First-principles data

compound & space group & theory & F_vib(50 K) [meV atom⁻¹] & F_vib(100 K) [meV atom⁻¹] & F_vib(200 K) [meV atom⁻¹] & F_vib(298 K) [meV atom⁻¹] & F_vib(600 K) [meV atom⁻¹] & F_vib(1000 K) [meV atom⁻¹] \\
\hline
As2 K2 Pd1 & Cmcm & r2SCAN+rVV10 & 22 & 16 & -11 & -49 & -209 & -480 \\